GdPt2Si2 (space group P4/nmm), (100) surface, 6.3 Å film; HSE; theoretical bandgap: 0.0 eV
GaAl2P2Sb (0 1 0) (space group Cm, #8), 10.0 Å slab; HSE; surface energy γ: 0.7 J/m²
CsBH4 (space group F-43m), (001) surface, 10.8 Å film; HSE; surface energy γ: 0.1 J/m²
rhombohedral NdOF (11-20) (space group R-3m, #166), 3.9 Å slab; MACE-MPA-0 (machine-learned potential); surface energy γ: 0.8 J/m²
SrMnTeO6 (11-20) (space group P312, #149), 10.2 Å slab; r2SCAN+rVV10; VBM depth below vacuum: 6.2 eV
KRb3CdP2 (potassium rubidium cadmium phosphide) (space group R3m, #160); SCAN+rVV10; m_h* (harmonic average over directions): 2.481 m_e; formation energy referenced to the R-3m phases of Rb4CdP2 and K4CdP2: 6.355 meV atom⁻¹
GdBiO3 (gadolinium bismuth oxide) (space group Cm, #8), neutral O-site vacancy (V_O) (site 4 of 4), 30-atom cell, chemical potentials of the pure elements; SevenNet-0 (machine-learned potential); defect formation energy: 4.1 eV
Mg2Zn3S2O3 (space group P1, #1); r²SCAN; electron band mass: 0.25 m_e
TiNbAlC (titanium niobium aluminum carbide) (space group P-3m1, #164); GGA-PBEsol; electronic density of states near the Fermi level (within about 0.4 eV): 0.339 states/eV per atom
Ni2AuAgSn4 intermetallic (space group C2/m, #12), (0 1 0) surface, 8.2 Å slab; HSE; E_vac − E_F: 4.6 eV
NaCu3ZrSe2S2 (space group Cmm2, #35); LMBJ; electron band mass: 1.34 m_e
Mo3S5Se (space group P3m1), neutral S-on-Se antisite, 36-atom cell, from the pure elements; DFT-LDA (remark: doubtful: it includes the strain energy of another functional's geometry); defect formation energy: -0.6 eV